A Ga atom (bonded to 4 O; 3.47 Å from the defect) at an O vacancy holding one H (charge +1; as H on metal; the missing O was bonded to 3 In and 1 Ga; nearest metals In at 2.2 Å, Ga at 2.3 Å, In at 2.3 Å, In at 2.7 Å and Ga at 3.6 Å) in InGaZnO$_4$ in the amorphous state was studied in LAK on r2SCAN geometries (remark: such values missed their lab check; a learned potential made the glass), where its ⁷¹Ga NMR quadrupolar coupling parameter C_Q equals 6.2 MHz.